First-principles data

HSE06 hybrid DFT gives Ga3B3As4Sb2 [No. 156] (in the unit cell of Al3B3As4Sb2) (remark: doubtful) a calculated VBM–CBM gap of 0.40 eV.
HSE06 hybrid DFT predicts that ordered Mg0.75Hg0.25S [No. 65] has a calculated VBM–CBM gap of 1.15 eV.
HSE06 hybrid DFT predicts that YInSTe [No. 160] has a calculated VBM–CBM gap of 1.49 eV.
DFT (PBEsol) predicts that FeGa3 [P42/mnm] has a calculated VBM–CBM gap of 0.37 eV.